optB88-vdW//rev-vdW-DF2 predicts that the reaction AlH(N(CH3)2)2* → AlH(N(CH3)2)* + N(CH3)2* on Al/Sc-terminated Al3Sc(111) (remark: this method puts whole depositions too far uphill) has a ΔE_r (each adsorbed species calculated separately) of 0.22 eV. r²SCAN gives wurtzite Al0.67Sc0.33N with Be on 18.8% of the cation sites and compensating vacancies on 6.25% of the N sites (stress-free, one quasi-random Al23Sc16Be9N45 cell) (remark: the same calculation in r2SCAN+rVV10 missed its lab check) an ε_∞,⊥ of 4.96 and an ε_zz^∞ (z ∥ c) of 5.22. ωB97M-V//r2SCAN+rVV10 gives the reaction nPrCOOH → C4H7O2* + H* (nPrCOOH = butanoic acid) on amorphous Al₂O₃ with 7.2 OH/nm² (A = 1.11 nm² per cell) (remark: not checked against measurements; one patch of a glass that a learned potential made; other bonds change too; the slab has a lower form) a final-state energy with products adsorbed, relative to reactants at infinite separation of -1.67 eV. r²SCAN gives the Li–Al complex (Liᵢ–Al_Hf) in monoclinic HfO₂ in P2₁/c, monoclinic (energetically preferred configuration in each charge state) (remark: the supercell may bias an open shell's anisotropy; not checked against measurements) a min eig(P_ij), elastic dipole tensor, q = +1, E_F − E_VBM = 0 (positive for expansion) of -9.6 eV, a median eigenvalue of P_ij for q = +1 and E_F = E_v (positive = lattice expansion) of -2.8 eV and an elastic dipole tensor, max. principal value (q = +1, E_F at VBM, > 0 for expansion) of 2.0 eV. r²SCAN gives an O atom (bonded to 1 In, 1 Ga and 1 Zn; 2.58 Å from the defect) at an O vacancy holding two H (charge 0; as two H on metals; the missing O was bonded to 1 Ga and 3 Zn; nearest metals Ga at 1.8 Å, Zn at 2.0 Å, Zn at 2.2 Å, Zn at 2.2 Å and Ga at 3.0 Å) in amorphous In-Ga-Zn oxide (In:Ga:Zn = 1:3:2) (remark: such values missed their lab check; a learned potential made the glass) a ¹⁷O C_Q of -1.48 MHz and a quadrupole asymmetry parameter η of 0.60. PBE0-D3(BJ) predicts that gaseous MnCp(CO)2(PMe3) has a shortest Mn-C distance, centre to ligand of 1.755 Å, a maximum centre–ligand Mn–C bond distance of 2.134 Å, a Mn-L bond length (L bound through P) of 2.187 Å, an intrinsic atomic orbital (IAO) charge of the central Mn atom of 0.46 e and a q_Bader(Mn), central atom of 0.82 e. ωB97M-V/SMD//B3LYP-D4 gives the aqueous oxidation of the Si-Si bond of SiH2(OH)-SiH2PH2 (a cluster model of phosphorus-doped silicon) by HO2⁻ (3 additional explicit water molecules, 1 M etchant, stepwise oxidation) (remark: this method missed its lab check) an in vacuo electronic energy contribution to the free energy of activation at 25 °C of 9.9 kJ mol⁻¹, a continuum solvation contribution to the Gibbs energy of activation at 25 °C of 12.4 kJ mol⁻¹, a ΔZPVE term in ΔG‡ (25 °C) of 3.2 kJ mol⁻¹, a thermal enthalpy term in the activation free energy at 25 °C of -4.5 kJ mol⁻¹ and a contribution of the entropy of activation to ΔG‡ at 25 °C (−TΔS‡) of 11.6 kJ mol⁻¹. r2SCAN+rVV10 gives tetragonal (P42/nmc) HfO2 with Gd on 12.5% of the cation sites and compensating vacancies on 3.12% of the O sites (clamped to the polar phase's (111) plane at -2% biaxial strain, in its own lowest orientation, one quasi-random Hf28Gd4O62 cell) (remark: the tetragonal cell is distorted, and is tetragonal only on average) a ⟨Z*⟩ of Gd of 4.02 e, a ⟨Z*⟩ of Hf of 5.21 e and a ⟨Z*⟩ of O of -2.61 e. r2SCAN+rVV10//rev-vdW-DF2 predicts that surface-bound CH₃ on the Si-terminated (112) plane of tetragonal-phase MoSi₂ (in-plane cell area 1.24 nm²) (remark: not checked against measurements; the surface itself rearranges; may be far too high, as forms that rebuild the surface were set aside) has an E_ads per adsorbate at 11.3 nm⁻² (average, negative = bound) of -1.72 eV and an E_ads per adsorbate at 12.1 nm⁻² (average, negative = bound) of -1.54 eV. PBEsol predicts that a (110) superlattice of rutile TiO2 and SiO2 (1 and 1 cation planes in turn, stress-free, space group Pmm2, the ideal rutile cell's axes a ≤ b) (remark: not checked against measurements; the cell is polar, so this may be a frozen ferroelectric's response; undoped rutile TiO2 comes out much too soft) has an ionic polarisation (point-charge model, formal valences) of 8.2 μC/cm2. rev-vdW-DF2 gives Sb_Zr in ZrSi₂(021) (Si-terminated, site depth 1.1 Å) (axes c < a < b, Sb relaxes off the site) (remark: this method missed its lab check on pure metals) a ΔE for host + SbH₃(g) → host with Sb in place of one Zr + 3/2 H₂(g) + Zr(s) of 1.43 eV. transition-state theory with Eckart tunneling on PBE0-D3(BJ)//ωB97X-D3(BJ) gives the gas-phase reaction CH3CH2SH + cyclo[OSiH2OSiH2] → CH3CH2SSiH2OSiH2OH (second reactant: a molecular model of a siloxane ring of two Si; surface modeled: silica) (remark: not checked against measurements) a log₁₀ of the second-order rate constant (cm³ molecule⁻¹ s⁻¹) in the infinite-pressure limit at 100 °C of -23.4, a log₁₀ of the second-order rate constant (cm³ molecule⁻¹ s⁻¹) in the infinite-pressure limit at 200 °C of -21.6, a log₁₀ of the second-order rate constant (cm³ molecule⁻¹ s⁻¹) in the infinite-pressure limit at 300 °C of -20.3 and a log₁₀ of the second-order rate constant (cm³ molecule⁻¹ s⁻¹) in the infinite-pressure limit at 400 °C of -19.4. HSE06 gives N in an interstitial position in 3C-SiC in F4̄3m, cubic (in the lowest-lying minimum on its diffusion path) (remark: a rival form or path lies close; not checked against measurements) a V_rel (q = 0) of 11.4 Å3. PBEsol predicts that Sc-doped polar orthorhombic HfO₂ (Pca2₁) with Sc on 6.25% of cation sites and charge-compensating vacancies on 1.56% of O sites (biaxially strained (0%) (111) film, one Hf₃₀Sc₂O₆₃ special quasi-random supercell, monodomain state, direction 1 the long axis and direction 3 the polar axis, with P measured from fluorite) (remark: not checked against measurements) has a stress-form piezoelectric constant (e33) of -1.13 C/m2, a stress-form piezoelectric constant (e31) of -1.34 C/m2, a stress-form piezoelectric constant (e32) of -1.30 C/m2, a stress-form piezoelectric constant (e15) of -0.19 C/m2 and a stress-form piezoelectric constant (e24) of 0.66 C/m2. ωB97M-V//ωB97X-D3(BJ) gives gaseous BiI (name: bismuth monoiodide) (remark: a ground state's spin is unsure) a weight of Bi-centered 6p orbitals in the relaxed anion's excess-electron orbital of 93 %, a weight of I-centered 5p orbitals in the relaxed anion's excess-electron orbital of 6 % and a r_rms of the extra electron's orbital in the relaxed anion of 2.1 Å. RPBE ΔSCF on r2SCAN+rVV10 geometries gives an O atom (bonded to H and C) of intact adsorbed EtCOOH on clean Ir(111) (adsorbate coverage of 0.98 per nm²) (remark: its lab check passed, but had no case like this) a BE(O 1s) relative to the Fermi edge with single-line experimental calibration of 533.03 eV. LDA gives Er-doped polar orthorhombic HfO₂ (Pca2₁) with Er on 12.5% of cation sites and charge-compensating vacancies on 3.12% of O sites (zero stress, single Hf₂₈Er₄O₆₂ SQS, lowest-energy unconstrained switching path found, 32 f.u. reversed) (remark: not checked against measurements; its saddle is one of uniform reversal) an activation barrier for ferroelectric switching of 30.9 meV per formula unit. r2SCAN+rVV10 gives an M-phase (P21/c) Hf₀.₅Zr₀.₅O₂ (1̄11) film with 5 layers of metal ions and vacuum on both sides (Hf/Zr alternating plane by plane, ε_xx = ε_yy = -1.5%, unpassivated) (remark: the same calculation in HSE06 missed its lab check; the k-mesh can miss a band edge) an ionization energy from the bulk VBM at the surface with the higher vacuum level of 7.39 eV and an IP (bulk VBM, lower-vacuum-level side) of 7.36 eV. RPBE//rev-vdW-DF2 predicts that the reaction Si2H6* → 2 SiH3* on Si-terminated C54-TiSi2(111) (remark: no saddle, as the path falls straight to the products) has a highest energy on the proposed pathway, relative to the vapor-phase reactant of 0.79 eV. HSE06 on r2SCAN geometries gives a Ga atom (bonded to 4 O; 3.56 Å from the defect) at an O vacancy holding one H (charge -1; as H on metal; the missing O was bonded to 3 In and 1 Ga; nearest metals In at 2.1 Å, In at 2.3 Å, Ga at 2.4 Å, In at 2.6 Å and Ga at 3.7 Å) in InGaZnO₄ in the amorphous phase (remark: such values missed their lab check; a learned potential made the glass; metals trap two of the electrons, and in HSE06 such forms are almost never as stable as charge +1) a ⁷¹Ga NMR quadrupolar coupling parameter C_Q of 12.1 MHz. r2SCAN+rVV10//rev-vdW-DF2 gives the reaction chain-C6* → 2 CCC* on Al/Ir-terminated IrAl(110) (chain-C6: a chain of bare carbon atoms) (remark: the same calculation in rev-vdW-DF2 missed its lab check) an activation energy from the adsorbed reactant of 1.78 eV. r2SCAN+rVV10 gives the (112̄0) 180° domain wall in wurtzite BeO (armchair 180° wall, a-lattice strained biaxially by -2%, ⊥ P_s) (remark: not checked against measurements) a domain-wall energy of 287.7 mJ/m², a barrier to domain-wall propagation by one step, whole wall moving together of 336.3 mJ/m², an electric field that suppresses the barrier to collective motion of the entire domain wall at 0 K of 36 MV/cm and a polarization change across the domain wall of 261.2 μC/cm2. B2GP-PLYP-D3(BJ)//ωB97X-D3(BJ) predicts that the gas-phase dissociative ionization e⁻ + MoO(acac)2 → MoO(acac)⁺ + acac + 2 e⁻ (acac: acetylacetonato) (remark: not checked against measurements) has a thermochemical threshold E_th(0 K) of 10.97 eV. r2SCAN+rVV10 gives Ga₂Se₃ (monolayer, structure type α-In₂Se₃) (biaxially strained by +2%, initialized in a polar state and then relaxed, six-coordinate metal layer above the four-coordinate one) (remark: not checked against measurements; another form is lower than the polar one) an E_VBM − E_vac(top) at 0.33 of the way from Γ to M of -6.510 eV and a zone-center conduction-band minimum (CBM) measured from the upper-surface vacuum level of -5.205 eV.